Computed values

HSE06 predicts that Ni migration by the interstitial mechanism in AlN (P63mc) (wurtzite, charge +2, unpaired electrons: 2) has an E_mig within the (0 0 1) plane of 1.88 eV.
r2SCAN predicts that the (10-1) surface of Ag5BiO4 (P21/c) (ending in half a plane of Ag over O, O, Ag2Bi, Ag2O4, Ag2Bi, O, O and 4 Ag, from the bulk band edges) has an ionization potential (IP) of 5.04 eV.